CH2 adsorbed on the Ru(0001) surface precovered with 5.9 × 10^14 C2H5/cm² (simulation cell of 1.02 nm² in the surface plane) was studied in rev-vdW-DF2 (remark: the layer rearranges into a higher form than its reference, and a lower one may exist), where its shortest C–Ru bond length between adsorbate and surface equals 2.04 Å, its shortest H–Ru bond length between adsorbate and surface equals 1.78 Å and its maximum C-H bond length within the adsorbate equals 1.24 Å.